Simulation summary

r2SCAN on HSE06 geometries run on m-zirconium dioxide, niobium-chlorine pair (Nb(Zr)–Cl(O)), charge 0, spin 1, on the O site with 3 Zr at a mean 2.09 Å, about C1 symmetry, nucleus: O with 3 Zr at 2.14 to 2.22 Å and 1 Nb at 2.18 Å, 2.18 Å from the atom with the most spin (remark: in a test radical the isotropic part was over 25% off the all-electron value) finished: ¹⁷O A_iso = -3.06 MHz, anisotropic ¹⁷O hyperfine coupling constant b (A∥ = a + 2b) = 2.04 MHz
DFT-HSE06 run on monoclinic HfO2 (P21/c), Nb on Hf's site next to Si on Hf's site, charge -2, spin 1/2, about C1 symmetry, nucleus: O with 3 Hf at 2.07 to 2.15 Å, 6.22 Å from the atom with the most spin (remark: may be spin-contaminated) finished: ¹⁷O A_iso = 27.5 MHz, anisotropic ¹⁷O hyperfine coupling constant b (A∥ = a + 2b) = 3.93 MHz, CQ(¹⁷O) = 0.96 MHz, quadrupolar asymmetry parameter ηQ = 0.21, integrated spin magnetization in the atom's Voronoi volume = -0.041 electrons, s-orbital spin population in the atom's PAW sphere = -0.003 electrons